DFT results

r2SCAN ΔSCF on r2SCAN+rVV10 geometries predicts that an F atom (bonded to Hf of the surface) of reacted NF3 (split into FNO (with O from the slab, with no bond to the surface) and 2 × F (on Hf)) on hydroxylated monoclinic HfO2(-111), with 2.3 terminal OH, 2.3 bridging OH and 2.3 H2O per nm² (coverage 0.76 per nm²) (remark: its lab check passed, but had no case like this; other products may be lower) has an E<sub>B</sub>(F 1s) (adsorbate-free surface E<sub>vac</sub> = 0, calibrated to one experimental line) of 688.56 eV.